Within r²SCAN, tetragonal Ca-Pd-Pt-Sn compound Ca2Pd3PtSn4 in P-4m2 is found to have a distance between the nearest palladium and tin atoms of 2.60 Å, a distance between the nearest platinum and tin atoms of 2.65 Å and a distance between the nearest calcium and tin atoms of 3.44 Å.

Within r²SCAN, orthorhombic cerium actinium tantalum nitride CeAcTaN4 in Cmcm is found to have a distance between the nearest tantalum and nitrogen atoms of 1.92 Å, a distance between the nearest cerium and nitrogen atoms of 2.08 Å and a distance between the nearest actinium and nitrogen atoms of 2.52 Å.